Q: What does HISS give for the (100) facet of Mg3Y2Co2 in Cmmm, no. 65 (7.4 Å slab)?
A: The calculated band gap is 0.00 eV.

Task: estimate the DFT (PBEsol) result for the (110) surface of HoCu2In in Fm-3m (4.6 Å film).
Answer: work function 3.14 eV